First-principles data

When LaCa₄Mg [P4/mmm, no. 123] is calculated with PBEsol, the intrinsic resistivity at 300 K is 73.6 μΩ cm.
We ran r2SCAN on Y3Sb2Se [P-3m1] and found that its intrinsic resistivity at 300 K is 29.4 μΩ cm.
When V4ZnC2P [P-6m2] is calculated with PBEsol, the intrinsic resistivity at 300 K is 32.1 μΩ cm.
We ran r2SCAN on Mg₆Cu₂Pd [P3̄m1, no. 164] and found that its intrinsic resistivity at 300 K is 5.8 μΩ cm.